First-principles data

Crystal; Space group; Theory; Result
CaFeV(P2O7)2; P1; r2SCAN+U; "mean Bader basin volume (Ca) 12.9 Å³; mean Bader basin volume (Fe) 7.4 Å³; mean Bader basin volume (V) 8.0 Å³; mean Bader basin volume (P) 2.8 Å³; mean Bader basin volume (O) 15.5 Å³"
LaNi2Sn; No. 62; r2SCAN meta-GGA; "permittivity at 633 nm (ε1) -0.23; permittivity at 633 nm (ε2) 23"